First-principles data

* TaNbC2 (P-6m2), ε_biax = -2.4% in the (0001) plane, all other strains zero: DFT (PBEsol) DOS within ~0.2 eV of EF 0.719 states/eV per atom, Fermi velocity averaged over the Fermi surface 3.798 10⁵ m/s